Computed values

In7VAs8S32 (space group I-4) was studied in r2SCAN+rVV10, where its shear modulus μ equals 12 GPa and its modulus of elasticity in tension equals 30 GPa.

A neutral O-site vacancy in spinel tricobalt tetroxide was studied in r2SCAN+U, where its vacancy-induced Δμ_tot equals 0.00 μ_B.

Within r2SCAN+rVV10, Sc2SbS (space group R-3m) is found to have an incompressibility of 86 GPa.

CuFe2V3O12 (space group P-1, No. 2) was studied in r2SCAN+U, where its shear modulus μ equals 40 GPa and its modulus of elasticity in tension equals 106 GPa.

Mg15CdB144N16 (space group R3m, No. 160) was studied in DFT (r2SCAN), where its calculated density equals 2.70 g cm⁻³, its formation energy with respect to competing phases equals 1 meV atom⁻¹ and its E_coh equals 6.07 eV atom⁻¹.

Within hybrid DFT (HSE06), Mo3N2 (space group R-3m, No. 166) is found to have a calculated E_gap of 0.00 eV.

Within DFT (r2SCAN), a (401)-oriented surface of Sc5HfC4 (space group C2/m, No. 12) is found to have a vacuum work function of 3.27 eV.

Sb as a dilute alloying solute in tungsten (W) was studied in DFT (r2SCAN), where its enthalpy of solution of Sb substituting for W equals 2.09 eV, its ΔH_sol(Sb on W site) at saturation equals 2.09 eV, its Sb_W defect relaxation volume ΔV_rel equals 3.2 Å^3 and its E_b(Sb_W–vacancy) equals 1.00 eV.

CsCl-type ScAl was studied in DFT (r2SCAN), where its mean energy for a set of vacant lattice sites equals 0.92 eV.

Within DFT (r2SCAN), Mo3Pt2N (space group P4132, No. 213) is found to have a formation enthalpy of -0.41 eV atom⁻¹.

Bi7Ga16NbS32 (space group I4) was studied in r2SCANh, where its calculated electronic band gap E_g with SOC included equals 1.85 eV, its calculated density equals 4.45 g cm⁻³ and its formation energy with respect to competing phases equals 38 meV atom⁻¹.

Within HSE06 with spin-orbit coupling where it matters, over all directions, RaTi2O5 (space group Pnma, No. 62) is found to have an average electron effective mass of 2.15 m_e.

Within hybrid DFT (HSE06), potassium chromite (KCrO2) (space group P63/mmc, No. 194) is found to have a calculated E_g^dir of 5.00 eV.

1T-Li2MnO2 was studied in DFT (r2SCAN), where its calculated density equals 3.69 g cm⁻³, its formation energy with respect to competing phases equals 39 meV atom⁻¹ and its E_coh equals 4.34 eV atom⁻¹.

Within DFT (r2SCAN), the (100) surface of Zr4BN3 (space group Pm-3m) is found to have a ΔE_CO* (r2SCAN) of -1.485 eV.

Na2Pb3S4 (space group C2/m, No. 12) was studied in r2SCAN+rVV10, where its calculated E_g^dir equals 1.70 eV.